With DFT (PBEsol), we obtain for layered hexagonal (held flat) AlN with Y on 33.3% of the cation sites (clamped to the wurtzite phase's (0001) plane at +3% biaxial strain, one quasi-random Al32Y16N48 cell) (remark: not checked against measurements) an energy relative to the wurtzite film of 155.8 meV per formula unit.
Calculations on zinc and silicon co-doped GaN, hexagonal BN-like polymorph with planarity enforced, 8.33% and 8.33% of cation sites respectively (wz (0001) in-plane lattice, ε∥ = +2%, 1 SQS, Ga40Zn4Si4N48) with DFT (PBEsol) (remark: not checked against measurements) yield an energy relative to the wurtzite film of 433.0 meV per formula unit.
Calculations on AlN, layered hexagonal, buckling suppressed by constraint, Y dopant on 8.33% of cation sites (wz (0001) in-plane lattice, ε∥ = -1%, 1 SQS, Al44Y4N48) with HSE06 on r2SCAN+rVV10 geometries (remark: not checked against measurements) yield an energy relative to the wurtzite film of 476.9 meV per formula unit.
Calculations on magnesium and silicon co-doped AlN, hexagonal BN-like polymorph with planarity enforced, 16.7% and 16.7% of cation sites respectively (wz (0001) in-plane lattice, ε∥ = -3%, 1 SQS, Al32Mg8Si8N48) with DFT (PBEsol) (remark: not checked against measurements) yield an energy relative to the wurtzite film of 614.9 meV per formula unit.
With DFT (PBEsol), we obtain for Si-doped layered hexagonal Al0.75Sc0.25N with charge-compensating cation vacancies (Si on 6.25%, vacancies on 2.08% of cation sites), layers held flat (wz (0001) in-plane lattice, ε∥ = +1%, 1 SQS, Al32Sc12Si3N48) (remark: not checked against measurements) an energy relative to the wurtzite film of 186.0 meV per formula unit.
With HSE06 on r2SCAN+rVV10 geometries, we obtain for GaN, layered hexagonal, buckling suppressed by constraint, In dopant on 8.33% of cation sites (wz (0001) in-plane lattice, ε∥ = 0%, 1 SQS, Ga44In4N48) (remark: not checked against measurements) an energy relative to the wurtzite film of 566.3 meV per formula unit.
With r2SCAN+rVV10, we obtain for magnesium and zirconium co-doped AlN, hexagonal BN-like polymorph with planarity enforced, 8.33% and 8.33% of cation sites respectively (wz (0001) in-plane lattice, ε∥ = +1%, 1 SQS, Al40Mg4Zr4N48) (remark: not checked against measurements) an energy relative to the wurtzite film of 256.0 meV per formula unit.